Simulation summary

With r2SCAN+rVV10, we obtain for Fe_Ru in Ru2SrO6 in No. 162 (1 of 6 replaced) a net spin moment of the cell of 0.000 μB and a largest spin moment on one atom of 2.264 μB.

Calculations on In_Mn in MnSr2S2F2 in No. 115 (1 of 4 replaced) with optB88-vdW (remark: doubtful: the moment doesn't fit the electron count, so bands are partly filled on this k-mesh) yield a net spin moment of the cell of 4.24 μB and a largest spin moment on one atom of 4.125 μB.

With DFT (PBEsol), we obtain for v_Ba^{0} (site 1 of 2) in TlBa2KI6 in No. 146 (periodic cell with 30 atoms) (remark: doubtful: the moment doesn't fit the electron count, so bands are partly filled on this k-mesh) a net spin moment of the cell of 1.508 μB and a largest spin moment on one atom of 0.175 μB.

Calculations on S_Br in PtBr2I2 in No. 12 (1 of 10 replaced) with rVV10 (remark: doubtful: the moment doesn't fit the electron count, so bands are partly filled on this k-mesh) yield a net spin moment of the cell of 1.111 μB and a largest spin moment on one atom of 0.587 μB.

Calculations on Lu_Sr in strontium tungstate in No. 15 (1 of 4 replaced) with MS-B86bl yield a net spin moment of the cell of 1 μB and a largest spin moment on one atom of 0.539 μB.

Calculations on Au_Cd (site 1 of 2) in Cd3Mg5S8 in No. 81 (1 of 6 replaced) with DFT (PBEsol) (remark: doubtful: the cell isn't fully relaxed) yield a net spin moment of the cell of 0.341 μB and a largest spin moment on one atom of 0.094 μB.

Calculations on Ge_O in wurtzite beryllium oxide (1 of 24 replaced) with DFT (PBEsol) yield a net spin moment of the cell of 1.998 μB.

With mBEEF, we obtain for S_P in a sheet of CrPO5 (1 of 4 replaced) a net spin moment of the cell of 5 μB and a largest spin moment on one atom of 1.372 μB.

Calculations on Se_Ru in FeSi-type ruthenium monosilicide (1 of 16 replaced) with r2SCAN+rVV10 yield a net spin moment of the cell of 2 μB and a largest spin moment on one atom of 0.224 μB.

With SCAN+rVV10, we obtain for As_C (site 2 of 2) in K2HN3C3O3 in No. 63 (1 of 6 replaced) a net spin moment of the cell of 1 μB and a largest spin moment on one atom of 0.220 μB.

With HLE16, we obtain for Ir_Zn in gahnite (zinc aluminate) (1 of 8 replaced) a net spin moment of the cell of 3 μB and a largest spin moment on one atom of 2.275 μB.

Calculations on Ir_Ca in scheelite-type calcium molybdate (1 of 8 replaced) with DFT (r2SCAN) yield a net spin moment of the cell of 3 μB and a largest spin moment on one atom of 2.197 μB.